Computed values

Calculations on Hg2ZnS2Se (P3m1) (-3% uniaxial strain along [1-100]) with PBE yield an a-axis lattice constant of 4.074 angstrom, a unit-cell edge length c of 10.40 angstrom, a density of 6.628 g/cm3, a ⟨d_NN⟩ of 2.497 angstrom, a shortest S–neighbor distance in the first coordination shell of 2.433 angstrom and a largest S–ligand distance in the first coordination shell of 2.583 angstrom. With PBE, we obtain for ordered Ge0.125Si0.875 (Cmm2) (at 4.5 GPa) an a-axis lattice constant of 3.835 angstrom, a unit-cell edge length b of 9.319 angstrom, a unit-cell edge length c of 9.386 angstrom, a density of 2.666 g/cm3, a ⟨d_NN⟩ of 2.331 angstrom and a shortest Si–neighbor distance in the first coordination shell of 2.319 angstrom. Calculations on Ti2Nb2Co5Ni (P4/mmm) (-0.75% [110] uniaxial strain) with PBE yield an a-axis lattice constant of 3.039 angstrom, a unit-cell edge length c of 14.30 angstrom, a density of 7.985 g/cm3, a ⟨d_NN⟩ of 2.544 angstrom, a shortest Nb–neighbor distance in the first coordination shell of 2.537 angstrom and a largest Nb–ligand distance in the first coordination shell of 2.695 angstrom. Calculations on ZrSn3S8 (R-3m) with PBEsol yield an a-axis lattice constant of 7.327 angstrom, a unit-cell edge length c of 17.91 angstrom, a density of 4.212 g/cm3, a ⟨d_NN⟩ of 2.571 angstrom, a shortest Zr–neighbor distance in the first coordination shell of 2.575 angstrom and a largest Zr–ligand distance in the first coordination shell of 2.575 angstrom. Calculations on TaNbCN (Cm) with PBEsol yield an a-axis lattice constant of 15.65 angstrom, a unit-cell edge length b of 3.019 angstrom, a unit-cell edge length c of 5.426 angstrom, a density of 11.66 g/cm3, a ⟨d_NN⟩ of 2.190 angstrom and a cell angle beta (conventional cell) of 90.00 °. Calculations on Pb3Sn2O7 (I4/mmm) (at 15 GPa) with PBEsol yield an a-axis lattice constant of 3.957 angstrom, a unit-cell edge length c of 20.26 angstrom, a density of 10.16 g/cm3, a ⟨d_NN⟩ of 2.108 angstrom, a shortest O–neighbor distance in the first coordination shell of 1.979 angstrom and a largest O–ligand distance in the first coordination shell of 2.031 angstrom. With r²SCAN+D3(BJ), we obtain for In4Ga4SSe7 (P3m1) (+0.75% (0001) biaxial strain) an a-axis lattice constant of 3.889 angstrom, a unit-cell edge length c of 32.81 angstrom, a density of 5.112 g/cm3, a ⟨d_NN⟩ of 2.536 angstrom, a shortest Se–neighbor distance in the first coordination shell of 2.497 angstrom and a largest Se–ligand distance in the first coordination shell of 2.615 angstrom. Calculations on TiSi3O8 (P3m1) (-1.2% [1-100] uniaxial strain) with PBEsol yield an a-axis lattice constant of 5.340 angstrom, a unit-cell edge length c of 9.004 angstrom, a density of 1.926 g/cm3, a ⟨d_NN⟩ of 1.628 angstrom, a shortest Ti–neighbor distance in the first coordination shell of 1.764 angstrom and a largest Ti–ligand distance in the first coordination shell of 1.813 angstrom. With PBEsol, we obtain for FeSi-type OsSi (-1% (111) biaxial strain) an a-axis lattice constant of 4.721 angstrom, a density of 13.79 g/cm3, a ⟨d_NN⟩ of 2.378 angstrom, a shortest Os–neighbor distance in the first coordination shell of 2.373 angstrom, a largest Os–ligand distance in the first coordination shell of 2.427 angstrom and an out-of-plane strain ε_⊥ for the (111) orientation of 0.597 %. In the lab, unstrained OsSi (P213) shows a density of 13.704 g/cm³ (X-ray). In the lab, unstrained OsSi (cubic FeSi type, P213) shows a = 4.729 Å (300 K). With PBEsol, we obtain for V2Ir3Cu3 (P-4m2) (at 20 GPa) an a-axis lattice constant of 3.596 angstrom, a unit-cell edge length c of 7.411 angstrom, a density of 15.06 g/cm3, a ⟨d_NN⟩ of 2.532 angstrom, a shortest V–neighbor distance in the first coordination shell of 2.521 angstrom and a largest V–ligand distance in the first coordination shell of 2.644 angstrom. Calculations on Ni2In-type Mn2Sn (P6_3/mmc) with PBE yield an a-axis lattice constant of 4.495 angstrom, a density of 7.928 g/cm3 and a shortest Mn–neighbor distance in the first coordination shell of 2.595 angstrom. Experiment gives it a = 4.39, c = 5.46 Å (B8). With PBE, we obtain for SrTi2ZrO6 (P4/mmm) (at 12 GPa) an a-axis lattice constant of 3.827 angstrom, a unit-cell edge length c of 7.594 angstrom, a density of 5.531 g/cm3, a ⟨d_NN⟩ of 2.047 angstrom, a shortest Sr–neighbor distance in the first coordination shell of 2.706 angstrom and a largest Sr–ligand distance in the first coordination shell of 2.832 angstrom.